DFT results

Mg(0001)/graphite-structured C(0001) interface by r²SCAN+rVV10 → spacing 3.93 Å
Cu(111)/KTaO3(110) interface by r²SCAN+rVV10 → spacing 1.72 Å
Re(0001)/zinc blende-structured BN(110) interface by r²SCAN+rVV10 → spacing 1.92 Å
Zn(0001)/MgSiN2(100) interface by r²SCAN+rVV10 → spacing 2.61 Å
Cu(111)/polar orthorhombic hafnia-structured ZrO2(210) interface by r²SCAN+rVV10 → spacing 1.79 Å
Cu(001)/CdF2(110) interface by r²SCAN+rVV10 → spacing 2.07 Å
W(110) on ZnO(11−20) (wurtzite structure) by r²SCAN+rVV10 → spacing 1.74 Å
Rh(111) on WSi2(110) (molybdenum disilicide structure) by r²SCAN+rVV10 → spacing 1.98 Å